{"compound": "gaseous TaCl4(StBu)", "system": "name: (tert-butanethiolato)tetrachlorotantalum", "method": "ωB97X-D3(BJ)", "max. bond angle Cl-Ta-S [°]": 117}